DFT results

Na₃InCl₆ (P3̄1c)
functional: derived from HSE06, and from the study of self-trapping (r²SCAN+rVV10, with the carrier's self-interaction removed)
calculated band gap minus the self-trapped hole level depth: 2.28 eV

Ra₂Sb₂O₇ (P1̄)
functional: derived from HSE06, and from the study of self-trapping (r²SCAN, with the carrier's self-interaction removed)
calculated band gap minus the self-trapped hole level depth: 1.03 eV